r2SCAN with HSE06 band edges predicts that an Ar interstitial defect (Ar<sub>i</sub>) in polar orthorhombic HfO<sub>2</sub> (space group Pca2<sub>1</sub>, no. 29) (growth conditions giving the lowest defect formation energy) has a formation energy with Fermi level at valence band top (charge +4) of 3.48 eV, a formation energy with Fermi level at valence band top (charge +3) of 3.61 eV, a formation energy with Fermi level at valence band top (charge +2) of 4.50 eV, a formation energy with Fermi level at valence band top (charge +1) of 5.97 eV, a formation energy with Fermi level at valence band top (charge 0) of 7.22 eV and a formation energy with Fermi level at valence band top (charge -1) of 12.19 eV.
r2SCAN+rVV10 with HSE06 band edges predicts that a Ge self-interstitial (Ge<sub>i</sub>) in cristobalite-like GeSe<sub>2</sub> (space group I-42d, no. 122) (growth conditions giving the lowest defect formation energy) has a formation energy with Fermi level at valence band top (charge -2) of 5.53 eV.
r2SCAN with HSE06 band edges predicts that a vacant Na site (VNa) in beta-NaGaO<sub>2</sub> (growth conditions giving the lowest defect formation energy) (remark: further charges may be stable) has a formation energy with Fermi level at valence band top (charge +2) of 2.38 eV, a formation energy with Fermi level at valence band top (charge 0) of 1.99 eV and a formation energy with Fermi level at valence band top (charge -1) of 3.75 eV.
r2SCAN with HSE06 band edges gives Zr on Y's site in YScO3 (space group Ibca) (site 8e at 0 0.25 0.04, in the growth that favours it most) a formation energy with Fermi level at valence band top (charge +1) of -4.43 eV, a formation energy with Fermi level at valence band top (charge -1) of 5.53 eV, a formation energy with Fermi level at valence band top (charge -2) of 10.88 eV and a formation energy with Fermi level at valence band top (charge -3) of 16.35 eV.